{"formula": "InAlHgS2Te2", "sg": "C2", "xc": "PET-MAD-S 1.6 (machine-learned potential)", "Voigt–Reuss–Hill shear modulus [GPa]": 17.15, "polycrystalline Young's modulus (Hill) [GPa]": 43.63, "Poisson's ratio ν_H in the Hill approximation": 0.272, "longitudinal wave velocity of the polycrystalline aggregate [km s⁻¹]": 3.220, "S-wave velocity of the polycrystalline material [km s⁻¹]": 1.802, "Debye characteristic temperature from elastic data [K]": 192.8}
{"formula": "CaNaAs", "sg": "F-43m", "xc": "DFT (PBEsol)", "lowest photon energy hν with α ≥ 10 μm⁻¹ [eV]": 2.050, "reflectance at 589 nm [%]": 31.69, "index of refraction n for 589 nm light": 3.481, "k (589 nm)": 0.550, "index of refraction n for 193 nm light": 0.811, "k (193 nm)": 1.313}
{"formula": "C4H2N10O7", "sg": "Pc", "case": "at 3 GPa", "xc": "r2SCAN+D3(BJ)", "remark": "doubtful", "conduction-band effective mass [m₀]": 4.54}
{"formula": "MgCd5Se4Te2", "sg": "P3m1", "xc": "r2SCAN meta-GGA", "Voigt–Reuss–Hill shear modulus [GPa]": 14.65, "polycrystalline Young's modulus (Hill) [GPa]": 39.79, "elastic modulus C11 [GPa]": 67.32, "elastic modulus C12 [GPa]": 38.87, "elastic modulus C13 [GPa]": 33.11}
{"formula": "AgRuF6", "sg": "R-3", "case": "+1.2% uniaxial strain along [0001]", "xc": "HSE06 hybrid DFT", "magnetization M [μ_B/atom]": 0.4}
{"formula": "Li5NiTi2", "sg": "I4/mmm", "xc": "HSE06 hybrid DFT", "atomic volume [Å3/atom]": 15}
{"formula": "Zr8Y", "sg": "P6/mmm", "case": "on the lattice of ScZr8", "xc": "r2SCAN+SOC", "average DOS within approximately ±0.2 eV of the Fermi level [states/eV per atom]": 0.628}
{"formula": "WN2", "sg": "R-3m", "xc": "DFT (PBEsol)", "elastic modulus C13 [GPa]": 280.9, "elastic modulus C33 [GPa]": 486.2, "elastic modulus C44 [GPa]": 150.9, "Poisson's ratio ν_H in the Hill approximation": 0.394, "longitudinal wave velocity of the polycrystalline aggregate [km s⁻¹]": 6.017, "S-wave velocity of the polycrystalline material [km s⁻¹]": 2.513}